First-principles data

KMnSbI6 in P312, trigonal, (11-20) surface plane, 15.1 Å film
functional: HSE
calculated energy gap: 3.11 eV

InSiS3, 2D form
functional: GLLB-SC
calculated energy gap: 3.44 eV

ordered Ta0.5Nb0.5 in R-3m, rhombohedral
functional: HISS
calculated energy gap: 0.00 eV

KAgInCl6 in C2, monoclinic, (1 0 0) surface plane, 10.4 Å film
functional: r²SCAN
calculated energy gap: 0.00 eV

Ca3Y in P4/nmm, tetragonal, (1 1 0) surface plane, 8.0 Å film
functional: WC
calculated energy gap: 0.00 eV

TaNbS5 in C2, monoclinic
functional: LC-ωPBE
calculated energy gap: 5.17 eV

Fe3B4 in Immm, orthorhombic, (0 1 0) surface plane, 4.4 Å film
functional: HSE
calculated energy gap: 0.00 eV

MgTi3O6 in R-3, rhombohedral
functional: HISS
calculated energy gap: 1.24 eV

K2AuI5 in C2/m, monoclinic
functional: mBEEF
calculated energy gap: 0.89 eV

Hf3S4SeTe in Cm, sheet, 1 layer
functional: HSE12s
calculated energy gap: 0.72 eV

RhAgP2O8 in C2/m, monoclinic
functional: HSE
calculated energy gap: 0.00 eV

InGaSe2 in P3m1, sheet, 3 layers
functional: HSE06@PBE
calculated energy gap: 1.54 eV

triiron boride in Pnma, orthorhombic, (0 1 0) surface plane, 6.5 Å film
functional: GGA-PBEsol
calculated energy gap: 0.00 eV

ordered Ga0.6Al0.4P in C2, monoclinic, (1 0 0) surface plane, 12.9 Å film
functional: HSE
calculated energy gap: 1.90 eV

Rb3HCl2, slab cut parallel to the (11-20) plane, about 9 Å thick ({110} on the underlying cubic axes), with Tl for the outermost Rb
functional: HSEsol
calculated energy gap: 3.66 eV

ReMoB4 in Cm, monoclinic
functional: r²SCAN
calculated energy gap: 0.00 eV